[HSE06 at r²SCAN's lattice] 4H-SiC, Mg-for-Si substitution neighboring a Si antisite on the C site, 4H phase, 0 charge state, C_3v configuration: mean distance from Mg to 3 C neighbours (for the defect's Mg) = 2.018 Å